Simulation summary

| compound | symmetry | case | method | remark | activation energy of diffusion at a fixed vacancy concentration [eV] |
|---|---|---|---|---|---|
| TaN | P-62m | Li migration by the vacancy mechanism, on Ta's site, paired with a vacancy of Ta | r²SCAN | this method missed its lab check; may not be converged with the cell's size; a structure wasn't relaxed in its final electronic state | 4.64 |